Computed values

S diffusion along the Σ7 (321)[-111] symmetric tilt grain boundary in fcc Rh by RPBE (remark: the same calculation in r2SCAN missed its lab check) -> segregation energy from its most stable site in bulk Rh (negative if bound) -1.41 eV
hydrogen diffusion along the CSL heterointerface of Rh(111) and N-terminated TaN(0001) in the WC structure, 16:13 supercell match, relative rotation 13.9°, with the strain (1.5% and 1.5%) applied to TaN by DFT (PBEsol) (remark: the same calculation in r2SCAN missed its lab check; an idealized interface) -> segregation energy from its most stable site in bulk Rh (negative if bound) -0.04 eV
Cl diffusion along the coincidence interface of Rh(111) with TiN(001), 16:11 supercell match, relative rotation 4.3°, with the strain (2.4% and -0.8%) applied to TiN by DFT (PBEsol) (remark: the same calculation in r2SCAN missed its lab check; an idealized interface) -> segregation energy from its most stable site in bulk Rh (negative if bound) -1.72 eV